At the VASP (PBE) level, NV⁻ in 3C-SiC with side Ge and back Sn at (+0.8, +0.8, 0)% strain shows a D_ZFS of 1547 MHz, a Fermi contact interaction for carbon-13 at C1 of 76.1 MHz and a dipolar coupling constant b for ¹³C on site C1 of 21.4 MHz.